Crystal & Space group & System & Method & Remark & Result & lab value \\
\hline
Ag3PO4 & P-43n & (100) surface & r2SCAN & - & surface energy 0.52 J m-2 & - \\
Cd$_2$ZnI$_6$ & P$\bar{3}$1m, No. 162 & - & r2SCAN & - & V/N 36.9 Å3/atom & - \\
Cu$_2$CdSiTeS$_3$ & Cm, No. 8 & - & r2SCAN & - & r2SCAN-BTE phonon thermal conductivity at 300 K, maximised over all directions 3.77 W m⁻¹ K⁻¹ & - \\
VW$_6$O$_{12}$ & R$\bar{3}$, No. 148 & - & r2SCANh & - & enthalpy of formation -2.04 eV/atom & - \\
LiGa4As3Te2 & I-4m2 & bands: hse06, direction: fastest, kelvin: 300, field: 100, length: 50 & ensemble Monte Carlo (on r2SCAN's valleys corrected by HSE06) & - & electron mobility parallel to the electric field (Monte Carlo) 2500 cm²/(V s) & - \\
CoNi$_2$Be$_3$ & P$\bar{3}$m1, No. 164 & - & r2SCAN & - & magnetic moment per atom 0.00 μB/atom & - \\
CuPt-ordered In$_2$AsP & R3m, No. 160 & temperature: 300 & r2SCAN+rVV10 & - & lattice thermal conductivity κ$_L$ in the c direction at 300 K from the phonon BTE with the r2SCAN functional 32.88 W m⁻¹ K⁻¹ & - \\
Lu$_2$O$_3$ & Ia$\bar{3}$, No. 206 & (111) face & r2SCAN & - & VBM depth below vacuum 5.67 eV & - \\
Ge2SeS & Pmc21 & - & r2SCAN+rVV10 & - & E$_{hull}$ (compound itself excluded from the hull) 31 meV per atom & - \\
MnGa$_2$O$_4$ & Fd$\bar{3}$m, No. 227 & temperature: 300, grain: 50, mass of: Ga, mass: 114.8 & Boltzmann equation in PET-OMat, on a structure that the potential relaxed and DFT didn't, with Ga's mass set to 114.8 & - & mean phonon thermal conductivity for 50 nm grains at 300 K from the Boltzmann transport equation with a machine-learned interatomic potential and a modified mass for one atomic species 4.54 W m⁻¹ K⁻¹ & - \\
Li$_2$Ge$_2$Te$_3$ & Cm, No. 8 & - & r2SCANh & - & magnetic moment per atom 0.00 μB/atom & - \\
Ba$_4$ScNb$_3$O$_{12}$ & Im$\bar{3}$m, No. 229 & - & r2SCAN & - & enthalpy of formation -3.26 eV/atom & - \\
DyTaN2Se & P3m1 & - & r2SCAN with independent particles and G0W0's gap & - & variation of the optical absorption onset with polarisation 0.14 eV; independent-particle electronic dielectric constant 8.77; theoretical maximum solar cell efficiency for a film 500 nm thick 7.3 %; α at λ = 589 nm 0.00 per μm & - \\
MgBe$_2$O$_3$ & Pnma, No. 62 & - & HSE06 & - & computed E$_g$^dir 7.25 eV; D$_{calc}$ 2.95 g/cm³; E$_{hull}$ (compound itself excluded from the hull) 63 meV per atom & - \\
Cd$_2$In$_3$AlGe$_2$P$_8$ & P$\bar{4}$, No. 81 & - & HSE06 & - & computed band gap E$_g$ 1.83 eV & - \\
B$_4$C & Cm, No. 8 & - & HSE06 & - & computed band gap E$_g$ 3.80 eV & B4C (rhombohedral, R-3m): band gap = 2.1 eV (298 K, listed as direct) \\
ReB$_2$S$_4$ & P$\bar{1}$, No. 2 & - & r2SCAN+rVV10 & - & V/N 16.0 Å3/atom & - \\
Sr3WO6 & P21/c & - & HSE06 & - & computed E$_g$^dir 4.74 eV & - \\
PtGa & Pnma, No. 62 & - & phonons alone in r2SCAN, at 300 K & - & mean free path of conduction electrons at 300 K with the r2SCAN meta-GGA 15.4 nm & - \\
Li2CuSb & F-43m & - & r2SCAN+rVV10 & - & B$_0$ 59 GPa & - \\
Ga$_4$HfSn$_2$GeO$_{14}$ & P1, No. 1 & - & MPB, on r2SCAN with the gap of HSE06 & - & shortest wavelength with anomalous dispersion in a waveguide 570 nm & - \\
CuAu2NbTeSe3 & Cm & temperature: 300 & r2SCAN & - & r2SCAN-BTE phonon thermal conductivity at 300 K, maximised over all directions 1.47 W m⁻¹ K⁻¹; mean κ$_{lat}$ at 300 K with no phonon–isotope scattering (r2SCAN phonon BTE) 1.43 W m⁻¹ K⁻¹; Γ$_{4ph}$/Γ$_{total}$ of heat-carrying phonons at 300 K (r2SCAN, BTE) 18.5 %; MFP below which phonons contribute 50% of κ$_{lat}$ at 300 K (r²SCAN, BTE) 107.5 nm; r2SCAN phonon thermal conductivity in the a direction at 300 K from Boltzmann transport theory 1.41 W m⁻¹ K⁻¹; component of the lattice thermal conductivity tensor along b at 300 K (DFT-r2SCAN, BTE) 1.42 W m⁻¹ K⁻¹ & - \\
HfSnO$_4$ & Cmmm, No. 65 & temperature: 300, mass of: Sn, mass: 178.5 & Boltzmann equation in PET-MAD, on a structure that the potential relaxed and DFT didn't, with Sn's mass set to 178.5 & - & proportion of lattice thermal conductivity due to intermode tunnelling at 300 K (Boltzmann transport, ML interatomic potential, modified mass for one element) 0.68 %; four-phonon scattering fraction for heat-carrying phonons at 300 K (BTE, MLIP, one element's mass changed) 3.9 %; phonon mean free path at 50% cumulative lattice thermal conductivity at 300 K (BTE, machine-learning potential, one element's mass changed) 69.1 nm; lattice thermal conductivity along the a axis at 300 K from the Boltzmann transport equation using a machine learning interatomic potential, with the mass of one element altered 27.71 W m⁻¹ K⁻¹; BTE-calculated LTC along the b axis at 300 K using a machine-learned force field with one element assigned a different mass 28.80 W m⁻¹ K⁻¹; lattice thermal conductivity along the c axis at 300 K (BTE, machine-learning potential) with the atomic mass of one element changed 44.26 W m⁻¹ K⁻¹ & - \\
LiHoMgWN$_4$ & I$\bar{4}$, No. 82 & - & r2SCAN & without LO-TO splitting & highest optical phonon frequency at Γ 912 cm-1 & - \\